Computed values

| Crystal | Symmetry | Functional | Result | expt. |
|---|---|---|---|---|
| LaMn2SiN | No. 63 | DFT-r2SCAN | energy above hull (E_hull) 0.0 meV per atom; cohesion energy 4.85 eV per atom; volumetric mass density 6.02 g/cm^3 | - |
| WSe2 | No. 186 | r2SCAN+rVV10 | energy above hull (E_hull) 5 meV per atom; cohesion energy 5.21 eV per atom; volumetric mass density 9.07 g/cm^3; E_form (SOC) -0.584 eV per atom | WSe2 (P63/mmc): cohesive energy = 5.13 eV per atom (heats of formation), density = 9.2 g/cm³, formation enthalpy = -185.3 kJ/mol (298 K) |